α-cristobalite SiO2(101) with 4.9 single silanols per nm², band of the Si-O stretch of OH bonded to Si (mixed with the motion of the slab's own bonds; 3 modes per cell) at the reacting site before the step O-HfBr3* + H2O → O-HfBr2(OH)* + HBr (earlier: HfBr4 binds at O-H and loses Br as HBr), 1.6 nm² cell
functional: r²SCAN+rVV10
average length of the bonds undergoing the stretching vibration: 1.623 Å
Cartesian interatomic force constant along the bond: 27.3 eV/Å²
band composition (share of the assigned motion): 65 %